First-principles data

Hf2AsTe2 (R-3m); r²SCAN+rVV10, quasi-harmonic to first order; thermal expansion coefficient along the c axis at 300 K calculated with r2SCAN: 10.0 ppm/°C
La2SiO5 (P21/c); r²SCAN, quasi-harmonic to first order; thermal expansion coefficient along the c axis at 300 K calculated with r2SCAN: 9.5 ppm/°C